Calculated properties

SrSn4 (Cmcm, #63) by r2SCAN → root-mean-square displacement of Sr along one axis at 298 K 0.123 Å, root-mean-square displacement of Sn along one axis at 298 K 0.134 Å
BaTb2ZnO5 (Pnma, #62) by r2SCAN → root-mean-square displacement of Ba along one axis at 298 K 0.088 Å, root-mean-square displacement of Tb along one axis at 298 K 0.062 Å, root-mean-square displacement of Zn along one axis at 298 K 0.073 Å, root-mean-square displacement of O along one axis at 298 K 0.085 Å
BaLa2RuO7 (P21/c, #14) by r2SCAN → root-mean-square displacement of Ba along one axis at 298 K 0.090 Å, root-mean-square displacement of La along one axis at 298 K 0.075 Å, root-mean-square displacement of Ru along one axis at 298 K 0.065 Å, root-mean-square displacement of O along one axis at 298 K 0.096 Å
Sr3SiO (Pnma, #62) by r2SCAN+rVV10 → root-mean-square displacement of Sr along one axis at 298 K 0.110 Å, root-mean-square displacement of Si along one axis at 298 K 0.108 Å, root-mean-square displacement of O along one axis at 298 K 0.090 Å
monoclinic dysprosium(III) oxide by r2SCAN → root-mean-square displacement of Dy along one axis at 298 K 0.067 Å, root-mean-square displacement of O along one axis at 298 K 0.082 Å
AgIn5Se4S4 (P-42m, #111) by r2SCAN+rVV10 → root-mean-square displacement of Ag along one axis at 298 K 0.186 Å, root-mean-square displacement of In along one axis at 298 K 0.122 Å, root-mean-square displacement of Se along one axis at 298 K 0.132 Å, root-mean-square displacement of S along one axis at 298 K 0.118 Å
FeP2O7 (P21/m, #11) by r2SCAN+U → root-mean-square displacement of Fe along one axis at 298 K 0.091 Å, root-mean-square displacement of P along one axis at 298 K 0.086 Å, root-mean-square displacement of O along one axis at 298 K 0.128 Å
Sr4Te3Se (P2/c, #13) by r2SCAN+rVV10 → root-mean-square displacement of Sr along one axis at 298 K 0.107 Å, root-mean-square displacement of Te along one axis at 298 K 0.103 Å, root-mean-square displacement of Se along one axis at 298 K 0.105 Å
scheelite-type barium tungsten oxide (I41/a, #88) by r2SCAN → root-mean-square displacement of Ba along one axis at 298 K 0.095 Å, root-mean-square displacement of W along one axis at 298 K 0.090 Å, root-mean-square displacement of O along one axis at 298 K 0.119 Å
Ba2CuO3 (Immm, #71) by r2SCAN → root-mean-square displacement of Ba along one axis at 298 K 0.083 Å, root-mean-square displacement of Cu along one axis at 298 K 0.079 Å, root-mean-square displacement of O along one axis at 298 K 0.097 Å
dilithium peroxide (Li2O2) (P-62m, #189) by r2SCAN → root-mean-square displacement of Li along one axis at 298 K 0.107 Å, root-mean-square displacement of O along one axis at 298 K 0.091 Å
kagome Fe3Sn2 by r2SCAN → root-mean-square displacement of Fe along one axis at 298 K 0.088 Å, root-mean-square displacement of Sn along one axis at 298 K 0.086 Å